Crystal & Space group & System & Theory & Result \\
\hline
Cs2NaAs & Cmcm & - & r2SCAN+rVV10 & V/N 40.9 Å^3/atom \\
BaAcCu4 & C2/m & (100) surface & r²SCAN & surface energy σ 0.71 J/m2 \\
ScRh2Sb & I4/mmm & (111) surface & r²SCAN & work function Φ 3.92 eV \\
Ba2AlSbTe2 & Pnma & - & HSE & theoretical band gap 0.92 eV \\
Zn2TaN3 & Cmc21 & - & the study of doping limits (r2SCAN, against HSE06's band edges) & VBM-referenced Fermi energy at the hole-doping limit 1.26 eV; depth of the n-type pinning level below the bottom of the conduction band 0.30 eV \\
La8Sc8SbAsSe20Br2 & P1 & - & G0W0 with spin-orbit coupling & theoretical band gap 2.17 eV \\
MgAl2GeO6 & R3 & - & HSE & theoretical smallest direct gap 6.17 eV; theoretical band gap with SOC 6.10 eV \\
Hf2PbN & P63/mmc & - & r²SCAN & magnetic moment per atom 0.00 μB/atom \\
HfRe & Pm-3m & (221) surface & r²SCAN & work function Φ 4.19 eV \\
LaNiGe & P4/nmm & - & r²SCAN & mass per unit volume 7.14 g/cm3; energy relative to the most stable decomposition products 51 meV per atom; cohesive energy of the solid 4.87 eV per atom; DOS at the Fermi level 0.76 per eV per atom \\
CrSiTeO8 & C2221 & - & HSE & theoretical band gap 3.51 eV \\
MgIn2HfSe4 & P2/m & - & HSE & theoretical smallest direct gap 0.23 eV; theoretical band gap with SOC 0.21 eV \\
PdSn & P63/mmc & - & r²SCAN & elastic shear modulus 30 GPa; elastic modulus 84 GPa \\
Mg23ZnSb4As4N8 & Pmm2 & - & HSE06 with spin-orbit coupling where it matters, averaged at 300 K, over all directions & HSE06 mean hole effective mass mh* 0.29 m0 \\
Li16Ba6Pd7 & Fm-3m & - & r²SCAN & heat of formation -0.23 eV per atom \\
Pt6Si2P & I4/mmm & - & r²SCAN & theoretical band gap 0.00 eV \\